First-principles data

post-titanite CaGe2O5, vanadium dopant on a germanium site (6-fold site), 1 in every 8 substituted | MGGAC | net spin moment of the cell: 1.008 μB | largest spin moment on one atom: 1.004 μB
MoZrO5 (C2/c, monoclinic), hydrogen dopant on an oxygen site (site 2 of 3), 1 in every 20 substituted | mTASK | net spin moment of the cell: 0.998 μB | largest spin moment on one atom: 0.914 μB
CdGa6N2P5 (Imm2), close pair | optPBE-vdW (remark: doubtful: the moment doesn't fit the electron count, so bands are partly filled on this k-mesh) | net spin moment of the cell: 0.500 μB | largest spin moment on one atom: 0.071 μB
3R β-CuCNS, iodine dopant on a sulfur site, 1 in every 8 substituted | r²SCAN | net spin moment of the cell: 1 μB | largest spin moment on one atom: 0.396 μB
RbLiSe (P4/nmm), neutral H interstitial, 24-atom cell | PBEsol | net spin moment of the cell: 1 μB
SiS2 (P21/c), Mo substituting for Si, 1 in 12 | r2SCAN+D3(BJ) | net spin moment of the cell: 2 μB | largest spin moment on one atom: 1.302 μB
LuLiS2 (R-3m, rhombohedral), phosphorus dopant on a sulfur site, 1 in every 14 substituted | PBEsol (remark: doubtful: the moment doesn't fit the electron count, so bands are partly filled on this k-mesh) | net spin moment of the cell: 0.705 μB | largest spin moment on one atom: 0.270 μB
Ga3Pb3Ge2SbO14 (P321, trigonal), copper dopant on a lead site, 1 in every 6 substituted | TASK | net spin moment of the cell: 0.993 μB | largest spin moment on one atom: 0.666 μB
TiS3 (P21/m), Bi substituting for S (site 2 of 3), 1 in 24 | rev-vdW-DF2 (remark: doubtful: the moment doesn't fit the electron count, so bands are partly filled on this k-mesh) | net spin moment of the cell: 0.582 μB | largest spin moment on one atom: 0.093 μB
B1 aluminium nitride, chlorine dopant on a nitrogen site, 12.5% Cl-doped | MS2 (remark: doubtful) | net spin moment of the cell: 0.336 μB | largest spin moment on one atom: 0.021 μB
CoScBN (P4/nmm, tetragonal), neutral cobalt-on-scandium antisite, supercell of 32 atoms | PBEsol (remark: doubtful) | net spin moment of the cell: 2.016 μB
Bi2SrS4 (Cmcm, orthorhombic), arsenic dopant on a sulfur site (next to 4 Bi), 6.25% As-doped | PBEsol | net spin moment of the cell: 1 μB | largest spin moment on one atom: 0.484 μB
V3Ba2O9 (P2_1, monoclinic), tungsten dopant on a vanadium site (site 2 of 3), 1 in every 6 substituted | r2SCAN+D3(BJ)-ATM | net spin moment of the cell: 3 μB | largest spin moment on one atom: 1.227 μB
Cd6S5Se (P1), P substituting for S (site 5 of 5), 1 in 10 | r²SCAN (remark: doubtful: the moment doesn't fit the electron count, so bands are partly filled on this k-mesh) | net spin moment of the cell: 0.883 μB | largest spin moment on one atom: 0.217 μB
Pb2CsF5 (I4/mmm, tetragonal), oxygen dopant on a fluorine site (4-fold site), 1 in every 20 substituted | PBEsol (remark: doubtful) | net spin moment of the cell: 0.333 μB | largest spin moment on one atom: 0.114 μB
strontium hafnium oxide (SrHfO3) (Cmcm, orthorhombic), sodium dopant on a strontium site (4-fold site), 25% Na-doped | r2SCAN+rVV10 | net spin moment of the cell: 1 μB | largest spin moment on one atom: 0.138 μB
MoBa3O6 (P2_1/c, monoclinic), cesium dopant on a barium site (6-fold site), 1 in every 12 substituted | optPBE-vdW | net spin moment of the cell: 1.001 μB | largest spin moment on one atom: 0.301 μB
A-type gadolinium sesquioxide, bismuth dopant on a gadolinium site, 1 in every 12 substituted | r2SCAN-L | net spin moment of the cell: 77 μB | largest spin moment on one atom: 6.735 μB
scheelite-type yttrium vanadate, neutral yttrium-on-vanadium antisite, supercell of 24 atoms | PBEsol | net spin moment of the cell: 2 μB | largest spin moment on one atom: 0.427 μB
zirconium trisulphide (ZrS3) (P2_1/m, monoclinic), gallium dopant on a zirconium site, 1 in every 8 substituted | r2SCAN+rVV10 | net spin moment of the cell: 1 μB | largest spin moment on one atom: 0.140 μB
4H-Ge (P63/mmc), Cr substituting for Ge (site 2 of 2), 1 in 32 | r2SCAN+rVV10 (remark: doubtful: the moment doesn't fit the electron count, so bands are partly filled on this k-mesh) | net spin moment of the cell: 2.222 μB | largest spin moment on one atom: 2.863 μB
Al2Ga2NP3 (P1, triclinic), neutral vacant phosphorus site (site 2 of 3), supercell of 32 atoms | r2SCAN+D3(BJ) | net spin moment of the cell: 1 μB | largest spin moment on one atom: 0.099 μB
β-zinc molybdenum oxide, selenium dopant on a zinc site, 1 in every 4 substituted | LDA | net spin moment of the cell: 2 μB
Ba2CdAsBi (Cmc21), Ge substituting for As, 1 in 6 | LDA (remark: doubtful) | net spin moment of the cell: 0.282 μB | largest spin moment on one atom: 0.145 μB